monoclinic Ge2 La1 O10 Sc2 Y1 [C2, #5] | MACE-MPA-0 (machine-learned potential) (remark: doubtful: the cell and its end members may not have kept one structure) | ΔE$_{mix}$ vs. C2/c LaScGeO$_5$ and C2/c YScGeO$_5$ -0.384 meV atom⁻¹